DFT results

| formula | space group | method | remark | ΔH_mix relative to BaRhSbF (P4/nmm) and BaIrSbF (P4/nmm) [meV per atom] |
|---|---|---|---|---|
| RhIrBa2Sb2F2 | P-4m2 | LDA | doubtful: it includes the strain energy of another functional's geometry | -1.663 |